First-principles data

gaseous TiCl(OEt) (name: chloro(ethoxo)titanium) was studied in binary-encounter-Bethe (BEB) theory on G0W0 levels//ωB97X-D3(BJ) (remark: not checked against measurements), where its total electron-impact ionization cross section at 50 eV equals 14.4 Å², its total electron-impact ionization cross section at 70 eV equals 15.2 Å², its total electron-impact ionization cross section at 100 eV equals 14.9 Å², its total electron-impact ionization cross section at 200 eV equals 11.9 Å², its total electron-impact ionization cross section at 500 eV equals 7.09 Å² and its total electron-impact ionization cross section at 1000 eV equals 4.32 Å².
gaseous Hf(OEt)2 (name: diethoxohafnium) was studied in binary-encounter-Bethe (BEB) theory on G0W0 levels//ωB97X-D3(BJ) (remark: not checked against measurements), where its total electron-impact ionization cross section at 50 eV equals 20.2 Å², its total electron-impact ionization cross section at 70 eV equals 21.1 Å², its total electron-impact ionization cross section at 100 eV equals 20.4 Å², its total electron-impact ionization cross section at 200 eV equals 16.2 Å², its total electron-impact ionization cross section at 500 eV equals 9.53 Å² and its total electron-impact ionization cross section at 1000 eV equals 5.79 Å².
Within binary-encounter-Bethe (BEB) theory on G0W0 levels//ωB97X-D3(BJ), gaseous Ti(NMe2)3 (name: tris(dimethylamido)titanium) (remark: not checked against measurements) is found to have a total electron-impact ionization cross section at 50 eV of 29.7 Å², a total electron-impact ionization cross section at 70 eV of 31.2 Å², a total electron-impact ionization cross section at 100 eV of 30.3 Å², a total electron-impact ionization cross section at 200 eV of 24.0 Å², a total electron-impact ionization cross section at 500 eV of 14.1 Å² and a total electron-impact ionization cross section at 1000 eV of 8.54 Å².
gaseous CoCp(CO)(OH2) (name: aqua(carbonyl)(cyclopentadienyl)cobalt) was studied in binary-encounter-Bethe (BEB) theory on Hartree-Fock orbitals with an ωB97M-V threshold (remark: not checked against measurements; its ionization threshold is unsure; a ground state's spin is unsure), where its total electron-impact ionization cross section at 50 eV equals 17.0 Å², its total electron-impact ionization cross section at 70 eV equals 18.4 Å², its total electron-impact ionization cross section at 100 eV equals 18.4 Å², its total electron-impact ionization cross section at 200 eV equals 15.4 Å², its total electron-impact ionization cross section at 500 eV equals 9.52 Å² and its total electron-impact ionization cross section at 1000 eV equals 5.92 Å².